Calculated properties

| Formula | Space group | Case | Theory | Remark | Result |
|---|---|---|---|---|---|
| AgCuS₆ | C2/m | isolated sheet, 2-layer slab | TM | - | DOS near E_F (about ±0.2 eV) 0.345 states/eV per atom |
| Pd₈Si₂S | C2/m | (110) facet, slab thickness = 7.6 Å | r²SCAN | doubtful: the cells may differ in a second way, such as a distortion that only some of them made, so their differences needn't come from the stated change | surface energy per unit area 1.23 J m-2 |
| Hf₄CuZn₃ | P4/mmm | (110) facet, slab thickness = 9.1 Å | HSE06 | - | DOS near E_F (about ±0.2 eV) 0.701 states/eV per atom |
| Pb₇HgTe₈ | Pmmm | Sb at the Te position (site 1 of 5), 1 out of 16 | HSE06 | doubtful: it includes the strain energy of another functional's geometry | substitution energy E_sub 1.55 eV |
| La3Ir | Pnma | (100) surface, 7.3 Å film | HSEsol+SOC | - | DOS near E_F (about ±0.2 eV) 0.872 states/eV per atom |
| Ag₂AlGaSSe₃ | P1 | - | WC | doubtful: it includes the strain energy of another functional's geometry | enthalpy of mixing ΔH_mix from the C2 end members Ag₂Al₂SSe₃ and Ag₂Ga₂SSe₃ 1.951 meV atom⁻¹ |
| MgLaNi2Si2 | P-3m1 | (11-20) surface, 6.1 Å film | r²SCAN | - | average distance from each atom to its closest neighbor 2.465 Å; z_max − z_min of the slab's atomic positions 4.512 Å; minimum interatomic distance 2.259 Å |
| Ni2GaSi | P4/mmm | Co substituting for Ni, 1 in 16 | r²SCAN | - | cell length a 2.773 Å; cell parameter along the c axis 5.920 Å; average bond length at the dopant site (13 nearest neighbors) 2.559 Å; change in average atomic volume -0.230 % |
| V₄CrMn₃ | P4/mmm | (110) facet, slab thickness = 10.1 Å | GAM | - | workfunction 4.55 eV |
| RbKBrI | P4/mmm | (110) facet, slab thickness = 13.8 Å | r²SCAN | - | valence band maximum below the vacuum level 6.03 eV |
| AgBS₂ | - | slab cut parallel to the (001) plane, thickness ≈ 9 Å, indices referred to the ordered cell, Te substituted for the outermost S | HSE06 | - | computed lowest direct band-gap energy E_dir 2.372 eV |
| Zr₂GaC | R3m | - | r²SCAN | - | cell length a 3.317 Å; cell parameter along the c axis 21.46 Å |
| RbSe₃ | P1̄ | - | MS-B86bl | doubtful: it includes the strain energy of another functional's geometry | formation energy from the elements -0.52 eV atom⁻¹ |
| Sr₄Pd₈Bi₃Sb | Fmm2 | - | HSE06 | - | computed bandgap 0.00 eV |
| Cu₂GeS₂Se | Imm2 | (010) facet, slab thickness = 22.4 Å | r²SCAN+D3(BJ) | - | EA 4.63 eV |
| AgTaCl₆ | R3̄ | neutral Cl self-interstitial, 32-site supercell | r²SCAN | - | total magnetic moment per cell 1 Bohr magnetons; maximum atom-resolved spin moment 0.163 Bohr magnetons |